Within r2SCAN meta-GGA, YAu₈In₂ [C2/m] is found to have an average net Bader charge per Y atom of 1.86 e, an average net Bader charge per Au atom of -0.43 e and an average net Bader charge per In atom of 0.81 e.
Within r2SCAN meta-GGA, La12Cu5Sn [Immm] is found to have an average net Bader charge per La atom of 0.76 e, an average net Bader charge per Cu atom of -1.43 e and an average net Bader charge per Sn atom of -1.95 e.
Within r2SCAN+U, PuGeF₆ [R3̄m] is found to have an average net Bader charge per Pu atom of 2.75 e, an average net Bader charge per Ge atom of 1.68 e and an average net Bader charge per F atom of -0.74 e.
Within r2SCAN meta-GGA, HfPtSi₂ [Cmcm] is found to have an average net Bader charge per Hf atom of 1.63 e, an average net Bader charge per Pt atom of -2.41 e and an average net Bader charge per Si atom of 0.39 e.
WMo₃Te₂Se₆ [P6̄m2] was studied in r2SCAN+rVV10, where its average net Bader charge per W atom equals 1.19 e, its average net Bader charge per Mo atom equals 0.92 e, its average net Bader charge per Te atom equals -0.29 e and its average net Bader charge per Se atom equals -0.56 e.
V4Co2N [Fd-3m] was studied in r2SCAN meta-GGA, where its average net Bader charge per V atom equals 0.98 e, its average net Bader charge per Co atom equals -1.07 e and its average net Bader charge per N atom equals -1.76 e.
Cu₁₀Mn₂Sb₄S₁₃ [I4̄2m] was studied in r2SCAN meta-GGA, where its average net Bader charge per Cu atom equals 0.51 e, its average net Bader charge per Mn atom equals 1.13 e, its average net Bader charge per Sb atom equals 1.06 e and its average net Bader charge per S atom equals -0.89 e.
La₃PdPt₂Sn₃ [P6̄2m] was studied in r2SCAN meta-GGA, where its average net Bader charge per La atom equals 1.51 e, its average net Bader charge per Pd atom equals -0.95 e, its average net Bader charge per Pt atom equals -1.56 e and its average net Bader charge per Sn atom equals -0.16 e.
CsCl-type CaPd [Pm-3m] was studied in r2SCAN meta-GGA, where its average net Bader charge per Ca atom equals 1.34 e and its average net Bader charge per Pd atom equals -1.34 e.
Within r2SCAN meta-GGA, Mn₂Au₄Zn₃ [C2/m] is found to have an average net Bader charge per Mn atom of 0.93 e, an average net Bader charge per Au atom of -0.78 e and an average net Bader charge per Zn atom of 0.42 e.
La₂BC₂ [I4/mmm] was studied in r2SCAN meta-GGA, where its average net Bader charge per La atom equals 1.57 e, its average net Bader charge per B atom equals 1.50 e and its average net Bader charge per C atom equals -2.32 e.
Within r2SCAN meta-GGA, SmYb4O(BO3)3 [Cm] is found to have an average net Bader charge per Sm atom of 2.18 e, an average net Bader charge per Yb atom of 1.67 e, an average net Bader charge per B atom of 2.38 e and an average net Bader charge per O atom of -1.60 e.
C₆H₁₀O₂S [Pnma] was studied in r2SCAN+rVV10, where its average net Bader charge per C atom equals -0.06 e, its average net Bader charge per H atom equals 0.05 e, its average net Bader charge per O atom equals -1.37 e and its average net Bader charge per S atom equals 2.57 e.
Within r2SCAN meta-GGA, ZrFe4P2 [P42/mnm] is found to have an average net Bader charge per Zr atom of 1.70 e, an average net Bader charge per Fe atom of 0.22 e and an average net Bader charge per P atom of -1.29 e.
Nb₁₅W [Cmmm] was studied in r2SCAN meta-GGA, where its average net Bader charge per Nb atom equals 0.07 e and its average net Bader charge per W atom equals -1.04 e.
AgSb₄Se₇ [P3̄m1] was studied in r2SCAN+rVV10, where its average net Bader charge per Ag atom equals 0.39 e, its average net Bader charge per Sb atom equals 1.00 e and its average net Bader charge per Se atom equals -0.63 e.
Within r2SCAN+U, Na₂MnSiO₄ [Pc] is found to have an average net Bader charge per Na atom of 0.87 e, an average net Bader charge per Mn atom of 1.47 e, an average net Bader charge per Si atom of 3.30 e and an average net Bader charge per O atom of -1.63 e.
Y₃ScS₆ [P2₁/m] was studied in r2SCAN meta-GGA, where its average net Bader charge per Y atom equals 2.04 e, its average net Bader charge per Sc atom equals 1.89 e and its average net Bader charge per S atom equals -1.33 e.
Within r2SCAN+rVV10, YbPb₂P₂ [R3̄m] is found to have an average net Bader charge per Yb atom of 1.48 e, an average net Bader charge per Pb atom of 0.53 e and an average net Bader charge per P atom of -1.27 e.
CsRb₂PdCl₅ [P4/mbm] was studied in r2SCAN+rVV10, where its average net Bader charge per Cs atom equals 0.88 e, its average net Bader charge per Rb atom equals 0.85 e, its average net Bader charge per Pd atom equals 0.64 e and its average net Bader charge per Cl atom equals -0.65 e.
Within r2SCAN meta-GGA, Mg₂Rh₃Sb₂ [R3m] is found to have an average net Bader charge per Mg atom of 1.62 e, an average net Bader charge per Rh atom of -1.08 e and an average net Bader charge per Sb atom of 0.00 e.
BaRuZnGa2 [P4/mmm] was studied in r2SCAN meta-GGA, where its average net Bader charge per Ba atom equals 1.23 e, its average net Bader charge per Ru atom equals -1.06 e, its average net Bader charge per Zn atom equals -0.06 e and its average net Bader charge per Ga atom equals -0.06 e.
Within r2SCAN meta-GGA, Fe₂Ir₆Zn [P4₂/mnm] is found to have an average net Bader charge per Fe atom of 0.78 e, an average net Bader charge per Ir atom of -0.35 e and an average net Bader charge per Zn atom of 0.53 e.
Within r2SCAN meta-GGA, Li₂Sr₃Zn₂P₄ [P3̄m1] is found to have an average net Bader charge per Li atom of 0.84 e, an average net Bader charge per Sr atom of 1.41 e, an average net Bader charge per Zn atom of 0.63 e and an average net Bader charge per P atom of -1.80 e.